Simulation summary

r2SCAN meta-GGA run on Cu3PSe4 (space group No. 31), Te_P, 1 in 4 finished: substitution energy = 1.33 eV
PET-MAD-S 1.6 (machine-learned potential) run on RhIn5 (space group No. 51), N_i^{×}, 24-atom cell, Rh-rich finished: formation energy = 0.95 eV
HSE06 hybrid DFT run on YPt3P (space group No. 6), Y_i^{×}, 30-atom cell finished: density of states within about 0.4 eV of the Fermi level = 0.309 states/eV per atom
PET-MAD-S 1.6 (machine-learned potential) run on Hg2ZnSTe2 (space group P3m1) finished: elastic constant C44 = 13.33 GPa, Poisson's ratio (Hill average) = 0.338, longitudinal speed of sound in a polycrystal = 3.099 km/s, transverse speed of sound in a polycrystal = 1.531 km/s, elastic Debye temperature = 165.0 K
EAM (force field) run on (100)-oriented Ti2Ni2Al surface (space group No. 127), 6.7 Å film finished: surface energy = 1.39 J/m2
EAM (force field) run on (110)-oriented ZrTiCoPd surface (space group No. 99), 4.2 Å film finished: surface energy = 1.72 J/m2
vdW-DF2 run on (100)-oriented CoPt8 surface (space group No. 139), 16.5 Å film finished: work function = 5.61 eV
PBE0 run on ZnCdSn2Sb4 (space group No. 82) finished: theoretical band gap = 0.87 eV
r2SCAN meta-GGA run on Sr2Cu4GeP3 (space group No. 115), As_P (4-fold site), 1 in 12 finished: density of states within about 0.4 eV of the Fermi level = 0.291 states/eV per atom
WC run on (101)-oriented Hf3Zn2 surface (space group No. 123), 12.7 Å film finished: density of states within about 0.2 eV of the Fermi level = 0.850 states/eV per atom
r2SCAN meta-GGA run on (010)-oriented CuCdAlTe3 surface (space group No. 8), 8.7 Å film finished: surface energy = 0.32 J/m2
r2SCAN meta-GGA run on NbReS2Te2 (space group No. 44) (remark: doubtful: it includes the strain energy of another functional's geometry) finished: formation energy = -0.66 eV/atom